F2 adsorbed on θ-TaN(0001), with a full layer of NH in the places of the next N, coverage 1.12 per nm², reacted: split into 2 × F (on Ta), 1 F-F bond opened by rev-vdW-DF2 (remark: an idealized termination) => shortest bond from adsorbate F to surface Ta 1.94 Å